alpha-germanium selenide in No. 62 was studied in ensemble Monte Carlo (on r2SCAN's valleys corrected by HSE06), where its electron drift velocity under an applied field of 20 kV/cm equals 0.508 10⁷ cm/s. Within DFT-HSE06, GaBeON in No. 29 is found to have a volume per atom of 9.1 Å^3/atom. Within r2SCAN+rVV10, the SbS₂ (112̄) surface in No. 12 is found to have a surface energy per unit area of 0.40 J/m^2. SnSc₃N in No. 221 was studied in r2SCAN, for the best-conducting or the mean polarisation (remark: above a zero of ε1 at 0.67 eV that is too damped to count), where its lowest plasmon energy for the most conductive or the average polarisation equals 14.83 eV.